formula, symmetry, case, theory, remark, result
α-cristobalite SiO2(101) at a single-silanol coverage of 4.9 groups/nm², -, "etch step (*O)3SiF + HF(g) + H2O(g) → (*O)2SiF2 + *OH + H2O(g) (HF breaking the Si-O back bond, with H2O as the proton's relay; biaxially strained by +2%), 1.70 nm² supercell", HSE06-D3(BJ)//r²SCAN+rVV10 with a ωB97M-V cluster correction, r2SCAN+rVV10 missed its lab check on barriers; a better way to the gas may need less; a higher saddle may lie on the way; a lower path may exist, "overall Ea (max. rise from any state to a later one, incl. desorption) 1.25 eV"
monoclinic HfO2, P21/c, "interstitial Ag, charge +2, spin 1/2, about Ci symmetry, nucleus: Hf with 7 O at 2.02 to 2.31 Å, 3.31 Å from the atom with the most spin, mean of 2 alike", PBEsol on HSE06 geometries, -, N↑ − N↓ in the atom's Voronoi cell 0.001 electrons